First-principles data

one Ag adatom on strained Al(111) (ε_xx = ε_yy = +3%) by RPBE (remark: not checked against measurements) => minimum activation energy for surface diffusion by hopping 0.072 eV, exchange-mechanism migration barrier of the adatom at the surface 0.411 eV
lone W adatom on two epitaxial Nb monolayers strained to the in-plane lattice of the underlying Mo(110) by RPBE (remark: not checked against measurements; the added element's arrangement is assumed) => minimum activation energy for surface diffusion by hopping 0.379 eV
individual Re atom on the (110) surface of Rh by r²SCAN+rVV10 (remark: this method missed its lab check on barriers; the adatom is metastable, as it's lower once it enters or rearranges the surface; it may sink or react before it hops; the slab's magnetism may be an artefact) => minimum activation energy for surface diffusion by hopping 0.411 eV, second-lowest directional hopping barrier for surface diffusion 2.052 eV, exchange-mechanism migration barrier of the adatom at the surface 0.416 eV
a single Ag adatom on V(110) by RPBE (remark: the same calculation in r2SCAN+rVV10 missed its lab check on barriers; the slab's magnetism may be an artefact) => minimum activation energy for surface diffusion by hopping 0.160 eV
lone cobalt atom on iridium (111) carrying 25% of a monolayer of oxygen by RPBE (remark: not checked against measurements; a lower site may have been missed; the adatom is metastable, as it's lower once it enters or rearranges the surface; it may sink or react before it hops; functionals disagree on its spin; the added element's arrangement is assumed) => minimum activation energy for surface diffusion by hopping 0.935 eV
a single Ag adatom on Au(111) under 1.5% of biaxial compression by r²SCAN+rVV10 (remark: not checked against measurements) => minimum activation energy for surface diffusion by hopping 0.072 eV
a single Bi adatom on bare cubic TaN(100), distorted by r²SCAN+rVV10 (remark: this method missed its lab check on barriers; the slab's magnetism may be an artefact; a soft, vacancy-free slab, unlike the real crystal) => minimum activation energy for surface diffusion by hopping 0.280 eV, second-lowest directional hopping barrier for surface diffusion 0.466 eV
individual Mg atom on the (111) surface of Pt by RPBE (remark: the same calculation in r2SCAN+rVV10 missed its lab check on barriers) => minimum activation energy for surface diffusion by hopping 0.126 eV
single Hf adatom on clean ZrN(100) by RPBE (remark: the same calculation in r2SCAN+rVV10 missed its lab check on barriers; the program warned about an electronic state) => minimum activation energy for surface diffusion by hopping 0.897 eV
single Co adatom on clean InP(110) by r²SCAN+rVV10 (remark: this method missed its lab check on barriers; the adatom is only metastable, as it can enter the surface; the adatom is metastable, as it's lower once it enters or rearranges the surface; it may sink or react before it hops; it lies within the top layers, so is no ordinary adatom; assumes that the spin changes freely along the path) => minimum activation energy for surface diffusion by hopping 0.323 eV, second-lowest directional hopping barrier for surface diffusion 1.076 eV
a single Pb adatom on Os(0001) by r²SCAN+rVV10 (remark: this method missed its lab check on barriers) => minimum activation energy for surface diffusion by hopping 0.077 eV
a single Co adatom on monolayer MoSe2 by rev-vdW-DF2 (remark: the same calculation in r2SCAN+rVV10 missed its lab check on barriers; assumes that the spin changes freely along the path) => minimum activation energy for surface diffusion by hopping 1.129 eV
a single Rh adatom on monolayer 1T-SnS2 by DFT (PBEsol) (remark: the same calculation in r2SCAN+rVV10 missed its lab check on barriers) => minimum activation energy for surface diffusion by hopping 1.651 eV
single P atom adsorbed on clean orthorhombic NiSi(010) (Pnma axes, b shortest) by rev-vdW-DF2 (remark: the same calculation in r2SCAN+rVV10 missed its lab check on barriers; probably depends on the cell's size; the thin slab distorts; the surface is metastable, as it has a lower form) => minimum activation energy for surface diffusion by hopping 0.772 eV, second-lowest directional hopping barrier for surface diffusion 1.156 eV
single Al atom adsorbed on the pristine β-Si3N4(0001) surface by rev-vdW-DF2 (remark: the same calculation in r2SCAN+rVV10 missed its lab check on barriers; it lies within the top layers, so is no ordinary adatom; the surface is metastable, as it has a lower form) => minimum activation energy for surface diffusion by hopping 1.369 eV
single palladium atom on the ruthenium (0001) surface covered by a full monolayer of hydrogen at fcc hollow sites by r²SCAN+rVV10 (remark: this method missed its lab check on barriers) => minimum activation energy for surface diffusion by hopping 0.340 eV
a single Si adatom on bare MgO(100) by HSE06//r²SCAN+rVV10 (remark: the same calculation in r2SCAN+rVV10 missed its lab check on barriers; assumes that the spin changes freely along the path) => minimum activation energy for surface diffusion by hopping 0.911 eV
isolated Sb adatom on graphene by r²SCAN+rVV10 in VASP (remark: this method missed its lab check on barriers; a barrier under about 0.01 eV isn't resolved) => minimum activation energy for surface diffusion by hopping 0.000 eV
a single Ir adatom on Ag(100) by DFT (PBEsol) (remark: the same calculation in r2SCAN+rVV10 missed its lab check on barriers; functionals disagree on its spin) => minimum activation energy for surface diffusion by hopping 1.338 eV, exchange-mechanism migration barrier of the adatom at the surface 0.425 eV
isolated W adatom on a pseudomorphic Pd monolayer on Cu(100) by RPBE (remark: not checked against measurements; the search for paths was incomplete; a lower route may have been missed; the adatom is metastable, as it's lower once it enters or rearranges the surface; the adatom is partly embedded, or the surface buckles under it; probably depends on the cell's size; the added element's arrangement is assumed) => minimum activation energy for surface diffusion by hopping 0.464 eV
individual Nb atom on the (0001) surface of Ti by RPBE (remark: the same calculation in r2SCAN+rVV10 missed its lab check on barriers; functionals disagree on its spin) => minimum activation energy for surface diffusion by hopping 0.025 eV
individual Bi atom on the (110) surface of Nb by RPBE (remark: the same calculation in r2SCAN+rVV10 missed its lab check on barriers) => minimum activation energy for surface diffusion by hopping 0.285 eV
single Cl adatom on clean InAs(110) by HSE06//r²SCAN+rVV10 (remark: the same calculation in r2SCAN+rVV10 missed its lab check on barriers; the program warned about an electronic state) => minimum activation energy for surface diffusion by hopping 0.394 eV, second-lowest directional hopping barrier for surface diffusion 0.705 eV
a single Ir adatom on monolayer MoS2 under 3% of biaxial tension by r²SCAN+rVV10 (remark: this method missed its lab check on barriers) => minimum activation energy for surface diffusion by hopping 0.577 eV
adsorbed Au monomer on compressively strained Ta(110) (1.5%, biaxial) by DFT (PBEsol) (remark: not checked against measurements) => minimum activation energy for surface diffusion by hopping 0.411 eV
a single Na adatom on monolayer 1T-PtSe2 by HSE06//r²SCAN+rVV10 (remark: the same calculation in r2SCAN+rVV10 missed its lab check on barriers; the program warned about an electronic state; may depend on the cell and k-mesh) => minimum activation energy for surface diffusion by hopping 0.098 eV
single W adatom on clean TaC(100) by RPBE (remark: the same calculation in r2SCAN+rVV10 missed its lab check on barriers) => minimum activation energy for surface diffusion by hopping 0.437 eV
single Pb adatom on clean TiN(100) by r²SCAN+rVV10 (remark: this method missed its lab check on barriers; the program warned about an electronic state) => minimum activation energy for surface diffusion by hopping 0.607 eV
isolated Hf adatom on Cl-terminated Si(100)-(2×1) (one Cl per dimer atom) by r²SCAN+rVV10 (remark: this method missed its lab check on barriers; the adatom is only metastable, as it can enter the surface; the adatom is metastable, as it's lower once it enters or rearranges the surface; it may sink or react before it hops; it lies within the top layers, so is no ordinary adatom; probably depends on the cell's size; assumes that the spin changes freely along the path) => minimum activation energy for surface diffusion by hopping 0.220 eV
single Cl adatom on bare CoSi2(111), ending in a Si-Co-Si trilayer by r²SCAN+rVV10 (remark: this method missed its lab check on barriers) => minimum activation energy for surface diffusion by hopping 0.299 eV